Simulation summary

According to DFT (PBEsol), Au4InBi in R3 (-4.5% equibiaxial strain in (0001)) (remark: doubtful) has a minimum first-shell distance around Au of 2.746 Å and a longest Au bond length in the first coordination shell of 3.600 Å. At the PBE+D3(BJ) level, AuSbPBr in P3m1 (under 1 GPa) (remark: doubtful) shows a minimum first-shell distance around Au of 2.208 Å. According to DFT (PBEsol), AuIn4 in C2/m has a minimum first-shell distance around Au of 2.802 Å and a longest Au bond length in the first coordination shell of 2.805 Å. At the DFT (PBE) level, RhPt2Pd2Au3 in P2/m shows a minimum first-shell distance around Au of 2.808 Å and a longest Au bond length in the first coordination shell of 2.917 Å. According to DFT (PBEsol), CoAuNi2Si4 in Pm has a minimum first-shell distance around Au of 2.406 Å and a longest Au bond length in the first coordination shell of 2.765 Å. According to DFT (PBEsol), CoAuCu2Sn4 in P2/m has a minimum first-shell distance around Au of 2.588 Å and a longest Au bond length in the first coordination shell of 2.780 Å. At the DFT (PBEsol) level, Au5Cu3Sn8 in P2/m shows a minimum first-shell distance around Au of 2.558 Å and a longest Au bond length in the first coordination shell of 2.903 Å. According to DFT (PBE), Au2PbS3 in Cc has a minimum first-shell distance around Au of 2.295 Å and a longest Au bond length in the first coordination shell of 2.313 Å.